Simulation summary

| formula | case | functional | remark | ΔEB(O 1s, initial state) with respect to the pristine-film O average [eV] | initial-state O 1s core-level binding energy shift relative to the same atom in the defect-free structure [eV] |
|---|---|---|---|---|---|
| amorphous InZnO_x (In/Zn = 5/1) | O atom (bonded to 3 In; 3.50 Å from the defect) at an O vacancy holding one H (charge +1; as H on metal; the missing O was bonded to 3 In; nearest metals In at 2.1 Å, In at 2.3 Å, In at 2.4 Å, Zn at 3.1 Å and In at 3.8 Å) | r2SCAN | not checked against measurements; a learned potential made the glass; without the cell's charged background, about 0.2 eV higher per unit of positive charge; with the core hole its sign may differ | -0.49 | 0.03 |
| amorphous GaZnO_x (Ga/Zn = 2/1) | O atom (bonded to 2 Ga and 2 Zn; 3.61 Å from the defect) at interstitial H (charge -1; as a hydroxyl; nearest metals Zn at 2.3 Å, Ga at 2.4 Å, Ga at 2.5 Å, Zn at 2.6 Å and Ga at 3.3 Å) | r2SCAN | not checked against measurements; a learned potential made the glass; it may ionize in a larger cell; metals trap two of the electrons; without the cell's charged background, about 0.2 eV higher per unit of positive charge; with the core hole its sign may differ | 0.57 | 0.07 |
| amorphous indium gallium zinc oxide with an atomic ratio of In:Ga:Zn = 2:3:1 | O atom (bonded to 1 In and 2 Ga; 3.48 Å from the defect) at an O vacancy (charge +2; the missing O was bonded to 2 Ga and 1 Zn; nearest metals Ga at 1.7 Å, Ga at 2.3 Å, Zn at 2.5 Å, Ga at 3.4 Å and Zn at 3.7 Å) | r2SCAN | not checked against measurements; a learned potential made the glass; includes a lasting rearrangement of the glass; without the cell's charged background, about 0.2 eV higher per unit of positive charge; with the core hole its sign may differ | -0.16 | 0.07 |
| amorphous InGaO_x (In/Ga = 2/1) | O atom (bonded to 2 In and 1 Ga; to 2 In and 2 Ga without the defect; 2.83 Å from the defect) at interstitial H (charge +1; as a hydroxyl; nearest metals In at 2.5 Å, In at 2.6 Å, In at 2.8 Å, Ga at 2.9 Å and In at 3.0 Å) | r2SCAN | not checked against measurements; a learned potential made the glass; includes a lasting rearrangement of the glass; without the cell's charged background, about 0.2 eV higher per unit of positive charge; with the core hole its sign may differ | -0.17 | -0.49 |
| amorphous InGaZnO4 (cooled at 3 K/ps) | O atom (bonded to 1 In and 3 Zn; 3.12 Å from the defect) at an O vacancy holding two H (charge 0; as two H on metals; the missing O was bonded to 2 In and 2 Zn; nearest metals In at 2.0 Å, Zn at 2.0 Å, Zn at 2.2 Å, In at 2.7 Å and Ga at 3.3 Å) | r2SCAN | not checked against measurements; a learned potential made the glass; with the core hole its sign may differ | -0.28 | -0.27 |
| amorphous Ga-Zn oxide (Ga:Zn = 1:1) | O atom (bonded to 2 Ga and 1 Zn; 2.62 Å from the defect) at interstitial H (charge -1; as H on metal; nearest metals Ga at 1.5 Å, Zn at 2.8 Å, Zn at 2.9 Å, Ga at 3.1 Å and Ga at 3.2 Å) | r2SCAN | not checked against measurements; a learned potential made the glass; usually not the lowest form at this charge; without the cell's charged background, about 0.2 eV higher per unit of positive charge; with the core hole its sign may differ | 0.04 | -0.07 |
| amorphous In-Ga-Zn oxide (In:Ga:Zn = 1:1:4) | O atom (bonded to 1 In, 1 Ga and 2 Zn; 2.80 Å from the defect) at interstitial H (charge -1; as H on metal; nearest metals In at 1.8 Å, In at 2.1 Å, Zn at 2.2 Å, Zn at 2.4 Å and Zn at 3.2 Å) | r2SCAN | not checked against measurements; a learned potential made the glass; usually not the lowest form at this charge; without the cell's charged background, about 0.2 eV higher per unit of positive charge; with the core hole its sign may differ | -0.09 | -0.28 |
| amorphous InGaO_x (In/Ga = 1/5) | O atom (bonded to 1 In and 1 Ga; to 1 In and 2 Ga without the defect; 2.45 Å from the defect) at an O vacancy with two H 4.2 and 7.2 Å away (charge +2; as one H on metal and a hydroxyl; the missing O was bonded to 3 Ga; the metals nearest to the vacant site are Ga at 1.9 Å, Ga at 2.2 Å, Ga at 2.3 Å, Ga at 3.0 Å and Ga at 3.0 Å) | r2SCAN | not checked against measurements; a learned potential made the glass; without the cell's charged background, about 0.2 eV higher per unit of positive charge; with the core hole its sign may differ | -0.30 | 0.17 |